Calculated properties

Formula & System & Functional & Outward z-displacement of TiCl$_{2}$ at time 13.69 fs [angstrom] & Outward z-displacement of TiCl$_{2}$ at time 27.9 fs [angstrom] & Outward z-displacement of TiCl$_{2}$ at time 43.75 fs [angstrom] & Outward z-displacement of TiCl$_{2}$ at time 60.03 fs [angstrom] & Outward z-displacement of TiCl$_{2}$ at time 84.21 fs [angstrom] & Outward z-displacement of TiCl$_{2}$ at time 108.21 fs [angstrom] \\
\hline
(100) surface of TiN, initially bare, where 2.8 N per nm² are each replaced by 3 Cl & recoil ejection of TiCl2 from the surface, kick along the outward normal to the group TiCl2 as a whole with ligands that it shared with its neighbours, which has 3 Ti-N and 5 Cl-Ti bonds to the surface and whose Ti lies 2.69 Å below the highest atom, 0.71 nm² cell at 0 K, one trajectory after a recoil of 11.29 eV & r2SCAN molecular dynamics & 0.570 & 1.08 & 1.57 & 2.00 & 2.55 & 3.05 \\